Computed values

1. gaseous ZrCl3(NiPr2), name: trichloro(diisopropylamido)zirconium: ωB97X-D3(BJ) center-to-ligand d_min(Zr–Cl) 2.342 Å, maximum centre-to-ligand Zr–Cl distance 2.358 Å, Zr–N distance 1.960 Å, Cl–Zr–Cl interatomic angle 111 deg, ∠Cl–Zr–N 108 deg